Computed values

Formula	Symmetry	System	Theory	Result
cubic perovskite AgZnF3	-	-	HSE06 hybrid DFT	total magnetic moment per atom 0.0 Bohr magnetons per atom
NaSmSe2	R3m, No. 160	-	r2SCAN+rVV10	density ρ 5.10 g/cc; energy relative to competing phases 51 meV/atom
L12 PdAu3	Pm-3m	-	r2SCAN meta-GGA	density ρ 17.21 g/cc; energy relative to competing phases 7 meV/atom; E_coh per atom 3.68 eV atom⁻¹; electronic DOS g(E_F) 0.32 per eV per atom
KAlGeO4	I-4, No. 82	-	r2SCAN meta-GGA	shear modulus of elasticity 22.5 GPa; Young modulus 59 GPa
YBi2O4I	P4/mmm	-	r2SCAN meta-GGA	computed direct band gap 2.23 eV
2H-BaNiO3	P63/mmc	-	r2SCAN+U+rVV10	computed band gap 1.9 eV
AlSF	P-6m2, No. 187	gap: HSE06, wavelength: 589, thickness: 500	DFT (PBE)	computed Kane energy at the minimum direct band gap 0.23 eV
Tl2Cu2SiS4	Ibam, No. 72	-	r2SCAN+rVV10	volume per atom 21 Å³/atom
AgTaSe2	P6_3mc, No. 186	-	HSE06 hybrid DFT	computed band gap 0.0 eV
Ag2PbBr4	C2/m, No. 12	-	r2SCAN meta-GGA	ΔE_f -0.7 eV atom⁻¹
RbAu3	P-62m, No. 189	-	r2SCAN meta-GGA	total magnetic moment per atom 0.0 Bohr magnetons per atom
perovskite CaFeO3	Pnma, No. 62	-	r2SCAN+U	ΔE_f -2.2 eV atom⁻¹
YOsGe3	I4mm, No. 107	-	DFT-LDA	density ρ 8.96 g/cc; electronic DOS g(E_F) 0.35 per eV per atom
CsGeSiH	P3m1	-	derived from G₀W₀@r2SCAN (with r2SCAN's spin-orbit coupling added)	computed absolute difference between the G0W0+SOC band gap and 1.7 eV 0.42 eV
Na2TiNiH6	P4/mmm, No. 123	-	r2SCAN+rVV10	volume per atom 9 Å³/atom
Pt2SeS	P-4m2	temperature: 300, doping: 20	r2SCAN meta-GGA	complexity factor N_v*K* at an electron doping level of 10²⁰ cm⁻³ and T = 300 K 1.1; thermoelectric power factor (PF) anisotropy ratio, best/worst axis, with electron doping optimized for the best axis (T = 300 K) 1.3; N_v*K* for holes (p = 10²⁰ cm⁻³, T = 300 K) 3.1; peak σS² along the most favourable axis relative to σS² along the least favourable axis at equal p-type doping (300 K) 1.1
ThOs3C	Pm-3m, No. 221	-	r2SCAN meta-GGA	density ρ 17.72 g/cc; energy relative to competing phases 257 meV/atom; E_coh per atom 7.53 eV atom⁻¹; electronic DOS g(E_F) 0.28 per eV per atom
Sr2BiTaO6	P-1, No. 2	-	HSE06 hybrid DFT	total magnetic moment per atom 0.0 Bohr magnetons per atom
ordered In0.5Al0.5S	C2/c, No. 15	-	r2SCAN meta-GGA	ΔE_f -1.0 eV atom⁻¹
BaPbP2S6	Pc, No. 7	-	r2SCAN, of the electrons alone, at long wavelengths	real part of the refractive index 2.357; linear birefringence 0.090
PtZnGa	F-43m	-	r2SCAN meta-GGA	volume per atom 17 Å³/atom
BaSmCuFeO5	P4mm, No. 99	-	r2SCAN meta-GGA	volume per atom 13 Å³/atom
KH3TeO4	P2_1, No. 4	-	r2SCAN+rVV10	volume per atom 13 Å³/atom
tetragonal double perovskite Cs2AgAuCl6	-	-	r2SCAN meta-GGA	ion-clamped dielectric constant 8.82